Calculated properties

amorphous InGaZnO4 of low density (5.53 g/cm³), O atom (bonded to 3 In and 1 Zn; 3.23 Å from the defect) at an O vacancy (charge 0; the missing O was bonded to 2 In and 1 Zn; nearest metals In at 1.6 Å, In at 1.9 Å, Zn at 3.4 Å, Zn at 3.4 Å and Zn at 3.5 Å) | r²SCAN (remark: not checked against measurements; a learned potential made the glass; with the core hole its sign may differ) | O 1s BE shift (initial state only) vs. mean O BE of the defect-free film: -0.08 eV | O 1s BE shift (initial state only, same atom, defective minus pristine): 0.12 eV
diamond cubic elemental silicon, C_i-H_i associate, charge 0, spin 1/2, about C1 symmetry, nucleus: Si with 4 Si at 2.36 to 2.43 Å, 5.69 Å from the atom with the most spin | DD-PBE0 on HSE06 geometries | spin density integrated over the atom's Voronoi cell: 0.043 electrons
Ru(0001) precovered with 1/4 ML O in hcp hollow sites (2×2) after adsorption of 7.9 Cl atoms per nm², reaction 1/2 Cl2(g) → Cl(surface), 1.01 nm² cell | r2SCAN+rVV10 (remark: this method missed its lab check) | coverage-averaged reaction energy, 0 → this coverage: -2.10 eV | mean energy change of the reaction on going from 4.0 nm⁻² to this coverage: -1.83 eV
B2H6 adsorption on the bare alpha-quartz SiO2(0001) slab capped by siloxane bridges, coverage 0.70 per nm², intact | RPBE-D3//r2SCAN+rVV10 (remark: not checked against measurements) | adsorption energy (negative if bound): -0.27 eV
monoclinic HfO2(-111) with hydroxyl coverages of 2.3 OH/nm² (terminal) and 2.3 OH/nm² (bridging), reaction O-H* + (O)2Hf(NEtMe)2* → (O)3Hf(NEtMe)* + HNEtMe (later ligand exchange; following O-H* + Hf(NEtMe)4 → O-Hf(NEtMe)3* + HNEtMe and then O-H* + O-Hf(NEtMe)3* → (O)2Hf(NEtMe)2* + HNEtMe; the grafted Hf is bonded to three O of the surface), 1.31 nm² cell | transition-state theory on RPBE//r2SCAN+rVV10 (remark: r2SCAN+rVV10 missed its lab check on barriers; a lower path may exist; the products lie above the transition state) | log10 of k in 1/s for the activated step at a temperature of 100 °C: 2.9 | log10 of k in 1/s for the activated step at a temperature of 200 °C: 5.0 | log10 of k in 1/s for the activated step at a temperature of 300 °C: 6.3 | log10 of k in 1/s for the activated step at a temperature of 400 °C: 7.3
HfZrO4 (hafnium zirconate) [Pc], La_Zr, polar orthorhombic phase, Hf and Zr in alternate (001) planes, charge 0, spin 1/2, about C1 symmetry, nucleus: O with 1 O at 2.08 Å, 2 Hf at 2.19 to 2.34 Å and 2 Zr at 2.21 to 2.27 Å, 2.08 Å from the atom with the most spin | PBEsol on HSE06 geometries (remark: a lower, rearranged state exists) | isotropic hyperfine interaction with the oxygen-17 nucleus: -49.7 MHz | ¹⁷O dipolar hyperfine coupling T (A∥ = a_iso + 2T): -56.6 MHz | ¹⁷O nuclear quadrupole coupling e²Qq/h: -5.32 MHz | spin density integrated over the atom's Voronoi cell: 0.358 electrons
Zn_ad on Mo(110) | rev-vdW-DF2 | d_min(Zn–Mo), adsorbate Zn to surface Mo: 2.62 Å
a-Si3N4 with an areal density of 4.3 per nm² for NH2 and 4.3 per nm² for NH, reaction [C5H7O2]* + HfI4 → I* + [C5H7O2]HfI3 at a full inhibitor layer of acetylacetone (enol) (bound by Hacac + NH2* → C5H7O2* + NH3; 3.4 per nm²), 1.16 nm² cell | r2SCAN+rVV10 (remark: not checked against measurements; a higher saddle may lie on the way; its edge-sharing tetrahedra may be unusually reactive; one patch of a glass that a learned potential made; the slab has a lower form) | saddle-point energy relative to the isolated reactants: 2.34 eV | surface reaction barrier starting from the adsorbed state: 3.88 eV
a-In–Ga–Zn–O with cation ratio In:Ga:Zn = 5:1:6, Zn atom (bonded to 5 O at 1.98 to 2.25 Å), defect-free, quenched sample 1 | LAK on r2SCAN geometries (remark: such values missed their lab check; a learned potential made the glass; the sign means little, as η is near 1) | zinc-67 quadrupolar coupling C_Q: 13.2 MHz
reaction Rh(C2H4)2(acac)(g) → Rh(s) + CH2CO(g) + 2 C2H4(g) + C2H2(g) + CO(g) + 3/2 H2(g), acac: acetylacetonate | r2SCAN+rVV10//rev-vdW-DF2 (remark: this method missed its lab check, putting depositions too far uphill) | reaction energy from total electronic energies: 6.36 eV | ΔG at 200 °C with each gas at 1 bar: 1.67 eV | ΔG at 300 °C with each gas at 1 bar: 0.84 eV | ΔG at 400 °C with each gas at 1 bar: 0.01 eV